DFT results

| crystal | space group | system | theory | remark | result |
|---|---|---|---|---|---|
| TiAlN<sub>2</sub> | I4<sub>1</sub>/amd | O<sub>i</sub> migration, at rest O takes a site of N and pushes that atom out, in the fastest direction, within the (001) plane, under 1 bar each of H2O and H2, as if the solution stayed dilute and no compound formed | RPBE + harmonic transition-state theory on rescaled r²SCAN geometries and vibrations | not checked against measurements | log10 P (permeability in atoms/m/s, T = 100 °C) -49.8; log10 P (permeability in atoms/m/s, T = 400 °C) -18.8; log10 P (permeability in atoms/m/s, T = 800 °C) -4.2 |
| indium gallium zinc oxide | P2/m | Va<sub>Ga</sub>–Al<sub>Ga</sub> center, net charge -3, row-wise ordering of Ga and Zn atoms | r2SCAN meta-GGA | such values missed their lab check | defect-induced change in the 1s binding energy of one oxygen atom 3.1 Å from the center of the defect (initial-state model, relative to the perfect crystal) -1.48 eV; defect-induced change in the 1s binding energy of one oxygen atom 3.4 Å from the center of the defect (initial-state model, relative to the perfect crystal) -1.02 eV; defect-induced change in the 1s binding energy of one oxygen atom 3.7 Å from the center of the defect (initial-state model, relative to the perfect crystal) -2.05 eV |